At the DFT (r2SCAN) level, orthorhombic Cu2PtSi (Immm) shows a volume of 13 Å³/atom. According to DFT (r2SCAN), tetragonal TiV2W (P4/mmm) has a volume of 15 Å³/atom. At the DFT (r2SCAN) level, MgRuZn3 (P2/m) shows a volume of 15 Å³/atom. At the DFT (r2SCAN) level, cubic ZrSi64 (P-43m) shows a volume of 20 Å³/atom.